At the LC-ωPBE-D3(BJ)/SMD//B3LYP-D4 level, hydrolytic cleavage of the zirconium–oxygen bond of the ZrO₂ model compound Zr(OH)₃-OZr(OH)₃ by H2O in an aqueous medium (no additional explicit waters, 1 M etchant, hydrolysis path) (remark: this method missed its lab check; the change with temperature is unreliable; the metal has fewer neighbors than in many solids, so may react far more easily than its film; the metal may hold too few waters; ωB97M-V's barriers on metals are below measured ones; forms with a further bridge, which can be much lower, were left out) shows a decadic logarithm of the Eyring–Polanyi rate per bond in s⁻¹ at 80 °C in neat water of 4.6 and a decadic logarithm of the Eyring–Polanyi rate per bond in s⁻¹ at 160 °C in neat water of 6.0. According to ωB97M-V/C-PCM//B3LYP-D4, the wet-chemical oxidation of the Ge-H bond in a Ge(SiH₃)₂(OH)-H cluster representing SiGe by aqueous HO₂⁻ (one-step oxidation pathway at c_etchant = 1 M, model with 3 additional explicit H₂O) (remark: this method missed its lab check; the change with temperature is unreliable; probably too high, as this functional overestimates saddles with a long O-O bond; ωB97M-V's barriers for Ge and SiGe are far above those from measured etch rates) has a base-10 logarithm of the per-bond Eyring rate in s⁻¹ at 80 °C and an etchant concentration of 1 mol L⁻¹ of -3.8. At the r2SCAN-D4/SMD//B3LYP-D4 level, the reaction of NH₂OH, via its O atom, with the ZrO₂ cluster model Zr(OH)₃-OZr(OH)₃ that breaks the Zr–O bond in aqueous solution (3 additional explicit water molecules, 1 M etchant, pathway in which the metal first binds the incoming group) (remark: this method missed its lab check; the change with temperature is unreliable; the metal has fewer neighbors than in many solids, so may react far more easily than its film; the metal may hold too few waters; ωB97M-V's barriers on metals are below measured ones; forms with a further bridge, which can be much lower, were left out) shows a base-10 logarithm of the per-bond Eyring rate in s⁻¹ at 80 °C and an etchant concentration of 1 mol L⁻¹ of 5.7. At the r2SCAN-D4/SMD//B3LYP-D4 level, the aqueous oxidation of the Si-Si bond of SiH(OH)-SiH2 in the ring SiH(OH)(SiH2)3 (a cluster model of amorphous silicon) by H2O2 (reactants plus 3 explicit H2O, etchant conc. 1 M, multistep oxidative route) (remark: this method missed its lab check; the change with temperature is unreliable) shows a base-10 logarithm of the per-bond Eyring rate in s⁻¹ at 80 °C and an etchant concentration of 1 mol L⁻¹ of 4.7. At the PBE0-D3(BJ)/SMD//B3LYP-D4 level, OH⁻-induced Ge-H bond rupture in the GeH₂(GeH₃)-H germanium cluster, with N(CH₃)₄⁺, in water (3 additional explicit water molecules, 1 M preassociated etchant, direct pathway without adduct formation) (remark: this method missed its lab check; the change with temperature is unreliable; rough, as its top isn't a saddle; ωB97M-V's barriers for Ge and SiGe are far above those from measured etch rates) shows a log10 k (Eyring, per bond, k in s⁻¹, 80 °C, 1 M preassociated etchant) of -5.1. According to PBE0-D3(BJ)/SMD//B3LYP-D4, the aqueous cleavage of the Si-Si bond of SiH2(OH)-Si(SiH3)2GeH3 (a cluster model of SiGe) by HF2⁻ (3 further explicit waters, etchant at 1 mol/L, associative path) (remark: this method missed its lab check; the change with temperature is unreliable; rough, as its top isn't a saddle) has a base-10 logarithm of the per-bond Eyring rate in s⁻¹ at 80 °C and an etchant concentration of 1 mol L⁻¹ of 2.5. At the r2SCAN-D4/SMD//B3LYP-D4 level, the aqueous oxidation of the Si-H bond of SiH₂(GeH₃)-H (a SiGe cluster model) by H₂O₂ with HCl (+3 explicit H2O, [preassociated etchant] = 1 M, one-step oxidation) (remark: this method missed its lab check; the change with temperature is unreliable) shows a log10 k (Eyring, per bond, k in s⁻¹, 80 °C, 1 M preassociated etchant) of -1.1. At the LC-ωPBE-D3(BJ)/SMD//B3LYP-D4 level, the aqueous cleavage of the Si-O bond of Si(OH)2-O in the ring Si(OH)2O(SiH2O)2 (a cluster model of strained SiO2) by OH⁻ with N(CH3)4⁺ (3 extra explicit H2O, [preassociated etchant] = 1 M, associative mechanism) (remark: this method missed its lab check; the change with temperature is unreliable) shows a log10 k (Eyring, per bond, k in s⁻¹, 80 °C, 1 M preassociated etchant) of 4.5. At the PBE0-D3(BJ)/SMD//B3LYP-D4 level, the aqueous cleavage of the Al-O bond of AlF2(H2O)-OAl(OH)2(H2O) (a cluster model of Al2O3) by H2O2 (keeping its O-O bond) (3 further explicit waters, etchant at 1 mol/L, a path on which the metal first binds the new group) (remark: this method missed its lab check; the change with temperature is unreliable; the metal has fewer neighbors than in many solids, so may react far more easily than its film; the metal may hold too few waters; ωB97M-V's barriers on metals are below measured ones; forms with a further bridge, which can be much lower, were left out) shows a base-10 logarithm of the per-bond Eyring rate in s⁻¹ at 80 °C and an etchant concentration of 1 mol L⁻¹ of 3.4. At the PBE0-D3(BJ)/SMD//B3LYP-D4 level, oxidation of the Si-Si bond of cluster-model silicon, SiH₃-SiH₃, by Br₂ in water (one-step oxidation pathway at c_etchant = 1 M, model with 3 additional explicit H₂O) (remark: this method missed its lab check; the change with temperature is unreliable) shows a base-10 logarithm of the per-bond Eyring rate in s⁻¹ at 80 °C and an etchant concentration of 1 mol L⁻¹ of 2.3. According to LC-ωPBE-D3(BJ)/SMD//B3LYP-D4, the cleavage of the Si–N bond of the silicon nitride cluster model SiF₃-NHSiH₃ by H₃PO₄ in aqueous solution (no additional explicit waters, 1 M etchant, associative pathway) (remark: this method missed its lab check; the change with temperature is unreliable; ωB97M-V's Si-N barriers are far below those from measured etch rates) has a base-10 logarithm of the per-bond Eyring rate in s⁻¹ at 80 °C and an etchant concentration of 1 mol L⁻¹ of 6.8 and a base-10 logarithm of the per-bond Eyring rate in s⁻¹ at 160 °C and an etchant concentration of 1 mol L⁻¹ of 6.6. According to r2SCAN-D4/SMD//B3LYP-D4, the aqueous cleavage of the Si-O bond of Si(OH)3-OAs(OH)2 (a cluster model of arsenic-doped oxide) by HF with HCl (3 extra explicit H2O, [preassociated etchant] = 1 M, associative mechanism) (remark: this method missed its lab check; the change with temperature is unreliable) has a log10 k (Eyring, per bond, k in s⁻¹, 80 °C, 1 M preassociated etchant) of 5.3.